Compound, Symmetry, Case, Functional, Remark, Result
zinc-blende CdTe, F-43m, +2.25% shear strain between [110] and [001], r2SCAN, -, energy relative to the unstrained cell 1.106 meV/atom; shear stress 0.449 GPa
wurtzite CdSe, P63mc, -1% biaxial strain in the (11-20) plane, r2SCAN, -, "energy relative to the unstrained cell 1.414 meV/atom; mean in-plane stress, positive in tension -0.658 GPa"
ordered Ge0.125Si0.875, P-4m2, +3% biaxial strain in the (001) plane, GFN1-xTB (tight binding), -, "energy relative to the unstrained cell 14.86 meV/atom; mean in-plane stress, positive in tension 3.418 GPa"
double perovskite NaLa2TaO6, -, +1% uniaxial strain along [100], PBEsol, -, "energy relative to the unstrained cell 0.650 meV/atom; uniaxial stress, positive in tension 1.530 GPa"
α-SnS, -, -1.5% biaxial strain in the (001) plane, PBEsol, doubtful: it relaxed to a cell whose proportions differ from the given one's by over 8%, "energy relative to the unstrained cell 2.071 meV/atom; mean in-plane stress, positive in tension -0.898 GPa"
ordered MgSe0.75Te0.25, Cm, -0.5% uniaxial strain along [010], PBEsol, -, "energy relative to the unstrained cell 0.091 meV/atom; uniaxial stress, positive in tension -0.196 GPa"
FeSi-type RuSi, P213, +1.5% biaxial strain in the (001) plane, SevenNet-0 (machine-learned potential), -, "energy relative to the unstrained cell 2.746 meV/atom; mean in-plane stress, positive in tension 2.273 GPa"
Al1 B1 P2, P-4m2, -1% uniaxial strain along [110], PBEsol+D3(BJ), -, "energy relative to the unstrained cell 0.598 meV/atom; uniaxial stress, positive in tension -1.203 GPa"